Computed values

Ga7AlAs8 (F-43m), In on Al's site, an ordered alloy by HSE06 -> distance from the In atom to its nearest neighbour, As (charge 0) 2.57 Å, displacement of the In atom from the lattice site (charge 0) 0.02 Å